3-hexyne adsorbed on wurtzite CoO(0001) with 5.7 bridging OH per nm² (a model of cobalt's native oxide) (1.40 nm² cell) was studied in r2SCAN+rVV10, where its d(H_ads–Co_surf), shortest equals 2.58 angstrom and its Q_Bader(adsorbate) equals -0.02 e.